Computed values

Compound	Symmetry	Theory	Result
monoclinic Hg2MoO4 (mercurous molybdate)	C2/c, no. 15	r2SCAN with independent particles and HSE06's gap	V-number 12.9; spread of the absorption onset energy E_onset between polarisations 0.21 eV; high-frequency dielectric constant ε_∞ in the independent-particle approximation 5.15; maximum theoretical power conversion efficiency (PCE) of a solar absorber layer 500 nm thick 0.7 %; absorption coefficient at 589 nm 0.00 per μm
Li8TaNb7O24	R3	r2SCAN with independent particles and HSE06's gap	V-number 27.5; spread of the absorption onset energy E_onset between polarisations 0.04 eV; high-frequency dielectric constant ε_∞ in the independent-particle approximation 4.59; maximum theoretical power conversion efficiency (PCE) of a solar absorber layer 500 nm thick 0.0 %; absorption coefficient at 589 nm 0.00 per μm
Bi12TiO20	I23	r2SCAN with independent particles and HSE06's gap	V-number 19.2; spread of the absorption onset energy E_onset between polarisations 0.00 eV; high-frequency dielectric constant ε_∞ in the independent-particle approximation 5.33; maximum theoretical power conversion efficiency (PCE) of a solar absorber layer 500 nm thick 0.0 %; absorption coefficient at 589 nm 0.00 per μm
orthorhombic GaO (gallium monoxide)	Pbca, no. 61	r2SCAN with independent particles and HSE06's gap	V-number 18.0; spread of the absorption onset energy E_onset between polarisations 1.40 eV; high-frequency dielectric constant ε_∞ in the independent-particle approximation 3.95; maximum theoretical power conversion efficiency (PCE) of a solar absorber layer 500 nm thick 3.1 %; absorption coefficient at 589 nm 0.00 per μm
trigonal CsScP2S6	P312, no. 149	r2SCAN+rVV10 with independent particles and HSE06's gap	V-number 14.6
rhombohedral KIn3S5	R32, no. 155	r2SCAN+rVV10 with independent particles and HSE06's gap	V-number 13.1